{"formula": "Ti8N3O2(110) surface", "sg": "C2/m", "case": "10.1 Å slab", "xc": "r2SCAN meta-GGA", "work function Φ [eV]": 3.54}
{"formula": "SiGe3C4", "sg": "Cm", "case": "neutral C vacancy (site 4 of 4), 32-atom cell, from the pure elements", "xc": "DFT (PBEsol)", "E_f [eV]": 2.41}
{"formula": "Co3CaB2", "sg": "P6/mmm", "xc": "r2SCAN meta-GGA", "unit-cell parameter a [Å]": 5.167, "unit cell dimension c [Å]": 2.739}
{"formula": "Y3Mn2Ni7", "sg": "C2/m", "case": "Re substituting for Mn, 1 in 6", "xc": "SOGGA11", "remark": "doubtful: it includes the strain energy of another functional's geometry", "substitution energy [eV]": 0.44}
{"formula": "Zn3Hg2CdS6", "sg": "P3m1", "case": "neutral vacancy on the mercury sublattice (site 1 of 2), 48-atom cell, μi = μi(pure element)", "xc": "rev-vdW-DF2", "remark": "doubtful: it includes the strain energy of another functional's geometry", "E_f [eV]": 1.55}
{"formula": "BaC2", "sg": "C2/c", "case": "Sr substituting for Ba, 1 in 8", "xc": "optB88-vdW", "calculated largest spacing between adjacent energy levels near the Fermi level [eV]": 2.219, "calculated gap between the highest occupied and lowest unoccupied levels [eV]": 2.219}
{"formula": "MgYPdAu", "sg": "F-43m", "case": "(110) surface, 4.8 Å film", "xc": "DFT (PBEsol)", "DOS within ~0.2 eV of EF [states/eV per atom]": 0.579}
{"formula": "PtMoTi3(001) surface", "sg": "Cmcm", "case": "6.6 Å slab", "xc": "DFT-LDA", "work function Φ [eV]": 4.24}